1. SiBr2Cl2* dissociation into SiBrCl2* and Br* on the Si-terminated C49-TiSi2(021) surface (a < c < b): rev-vdW-DF2 (remark: the saddle is mainly another motion than the bond's breaking) Si-Br distance in the transition state (breaking bond) 2.25 Å, magnitude of the transition state's imaginary frequency (rigid slab) 98 cm-1, net Bader charge on the adsorbate in the transition state -0.24 e, zero-point correction to the forward barrier -0.02 eV